Computed values

According to PET-MAD-S 1.6 (machine-learned potential), RbBrF in I4/mmm has a V/N of 27 Å3/atom.
At the PBEsol level, the (010) facet of Sc2ZrCoCu2Al3 in Amm2 (5.7-Å-thick slab) shows a workfunction of 3.3 eV.
At the vdW-DF-cx level, the (111) facet of Ir6Al2B in Fm-3m (18.1-Å-thick slab) shows a density of states within about 0.2 eV of the Fermi energy of 0.644 states/eV per atom.
According to MACE-MPA-0 (machine-learned potential), a neutral O vacancy (next to 2 Bi and 2 Cu) in Cu2Bi5O12 in C2/m (38-atom cell, from the pure elements) has an E_form of 0.2 eV.
At the PBEsol level, a phosphorus-on-antimony substitution in Sb2Se2Te in R-3m (1-in-14 replacement) (remark: doubtful: it includes the strain energy of another functional's geometry) shows a substitutional energy of 0.8 eV.
At the r2SCAN level, the (100) facet of HfTaSi in P4/nmm (5.7-Å-thick slab) shows a density of states within about 0.2 eV of the Fermi energy of 0.925 states/eV per atom.
According to PET-OMat-S (machine-learned potential), BaZnGa in P6_3/mmc has a G_Hill of 12.05 GPa, a VRH-averaged elastic modulus E of 32.10 GPa, an elastic constant C11 of 53.17 GPa, an elastic constant C12 of 30.74 GPa, an elastic constant C13 of 22.22 GPa and an elastic constant C33 of 37.45 GPa.
According to r2SCAN, a chlorine-on-selenium substitution (site 2 of 9) in a sheet of HfSn4SSe9 (1-in-18 replacement) has an a-axis lattice constant of 3.784 angstrom, a unit-cell edge length b of 16.89 angstrom, a separation of the outermost nuclei along the surface normal of 3.486 angstrom, a doped-site bond distance d_avg, averaged over the 3 nearest neighbours of 2.813 angstrom and a relative change in area per atom of 0.867 %.
According to PBEsol, MgTi3O6 in R-3 (remark: without LO-TO splitting) has a highest-frequency Γ mode without LO–TO splitting of 594 cm⁻¹.
At the r2SCAN level, ScAl4As3Se3 in Pmm2 shows a calculated VBM–CBM gap of 1.2 eV.
According to r2SCAN+SOC, the (10-11) surface of Ti2Se3 in R-3c (5.2 Å film) has an electron affinity χ of 4.7 eV.
According to r2SCAN, the (101) facet of Ta2NbO6 in P4_2/mnm (8.6-Å-thick slab) has an electron affinity χ of 4.6 eV.